r2SCAN predicts that Ca₂AlSn in P2₁/m, monoclinic has a bare conduction-electron plasma energy E_p of 2.62 eV, a lowest unscreened intraband plasma energy over electric-field directions of 1.60 eV, a lowest plasmon excitation energy of 12.10 eV, a solar absorptivity of the opaque material of 55 %, a visible light transmittance of a 10 nm film of 30 % and a spectral width of the hyperbolic regime of 0.18 eV.

r²SCAN+U gives V₃(PO₄)₄ in P2₁/c, monoclinic an energy separation between the spin-up and spin-down valence band maxima of 1.18 eV and an opposite-spin conduction band edge above the CBM of 0.86 eV.

r²SCAN+rVV10 shifted to the HSE06 gap gives CsCmTe₄ in P4/nbm, tetragonal an ordinary refractive index at 589 nm of 4.25 and a refractive index n_c at 589 nm of 2.56.

r2SCAN gives ScZr₃Nb in P-1, triclinic a calculated bandgap of 0.00 eV.